Computed values

Crystal  Space group  System  Functional  Remark  Result
RhTeCl  -  neutral rhodium vacancy in a sheet, simulation box of 36 atoms  r²SCAN  -  net spin magnetic moment per cell 1 Bohr magnetons; highest spin moment of any atom 0.198 Bohr magnetons
Cd5HgSbSe5  R3  close pair  HSE  doubtful  net spin magnetic moment per cell 0.500 Bohr magnetons; highest spin moment of any atom 0.153 Bohr magnetons
SrMg₂O₃  No. 71  (100)-oriented surface, film 5.0 angstroms in thickness  r²SCAN  -  electron affinity χ 2.2 eV
ordered Sn₀.₅Ge₀.₅  No. 8  neutral germanium antisite on the tin site (next to 3 Ge and 1 Sn), in the germanium-rich limit, using a cell of 36 atoms  r²SCAN  -  defect formation energy 0.2 eV
PtCu₂  No. 164  (11-20)-oriented surface, film 6.7 angstroms in thickness  HSE  -  electron work function 4.5 eV
InAl5As6  P1  neutral O interstitial, 36-atom cell  GGA-PBEsol  -  computed largest E_g near the Fermi energy 1.402 eV; computed occupied-unoccupied gap 1.402 eV
LaMn₃Rh₃P₄  No. 187  -  PET-OMat-S (machine-learned potential)  -  mean atomic volume 14 Å3/atom
Ca₂ZrO₄  No. 55  (010)-oriented surface, film 9.8 angstroms in thickness  SCAN+rVV10  -  electron affinity χ 1.3 eV
Zr₂N₂O  No. 139  (101)-oriented surface, film 11.3 angstroms in thickness  r²SCAN  -  IP 5.1 eV
CaGa₂Al  No. 62  (001)-oriented surface, film 11.2 angstroms in thickness  HSE  -  computed band gap E_g 0.0 eV
Ni₅Al₃  No. 65  -  HSE  -  N(E) within ~0.4 eV of E_F 0.320 states/eV per atom
CaCuBi  No. 216  (110)-oriented surface, film 7.0 angstroms in thickness  SOGGA  -  electron affinity χ 3.5 eV
LaPd4Ge2  P42/mnm  (001) surface, 7.9 Å film  WC  doubtful: it includes the strain energy of another functional's geometry  specific surface energy 1.6 J/m²
ordered Mg₀.₅Hg₀.₅SnP₂  No. 82  lead dopant on a tin site (site 2 of 2), 1/8 substitution  TM  -  computed largest E_g near the Fermi energy 0.629 eV; computed occupied-unoccupied gap 0.629 eV
Hf₄Zr₃C₃N₄  No. 8  phosphorus dopant on a carbon site (site 2 of 3), 1/9 substitution  HSE  -  N(E) within ~0.4 eV of E_F 0.211 states/eV per atom
Al₆C₃N₂  No. 166  tungsten dopant on an aluminum site (next to 1 N), 1/24 substitution  r²SCAN  -  unit cell dimension a 3.271 Å; c lattice constant 40.13 Å; average distance from the dopant site to its nearest neighbor 1.881 Å; change in average atomic volume 0.615 %
Ba5Ag3  P63/mcm  Ca substituting for Ba (14-fold site), 1 in 20  GGA-PBEsol  -  energy of substitution -0.1 eV
ordered GaSe₀.₅S₀.₅  No. 6  freestanding sheet, 1L nanosheet  r2SCAN+D3(BJ)  -  IP 6.2 eV
HfSnPt₂Se₈  No. 2  antimony dopant on a tin site, 1/4 substitution  HSE  -  N(E) within ~0.4 eV of E_F 0.139 states/eV per atom
Ca₂MgPt₄Sn₃  No. 115  neutral tin antisite on the calcium site, simulation box of 30 atoms  GGA-PBEsol  -  average nearest-neighbor outward relaxation at the defect site 0.004 Å; largest displacement of a host atom 0.101 Å
SnPtS₃Te  No. 156  nitrogen dopant on a sulfur site (site 2 of 3), 1/12 substitution  vdW-DF-C09  doubtful: it includes the strain energy of another functional's geometry  energy of substitution 3.0 eV
Pt₂Co₃Ru₃Al₈  No. 139  -  PET-OMat-S (machine-learned potential)  -  transverse wave speed c_T in a polycrystalline solid 3.310 km/s; Debye temperature Θ_D from the average sound velocity 466.0 K
HfSn₃S₄Se₄  No. 1  tellurium dopant on a sulfur site (site 1 of 3), 1/12 substitution  r2SCAN+D3(BJ)  -  unit cell dimension a 6.513 Å; unit cell dimension b 7.244 Å; c lattice constant 7.239 Å; average bond length at the dopant site (3 nearest neighbors) 2.882 Å; change in average atomic volume 2.093 %
SrCdAsI  No. 166  -  r²SCAN  doubtful: it includes the strain energy of another functional's geometry  formation energy from the elements -1.3 eV/atom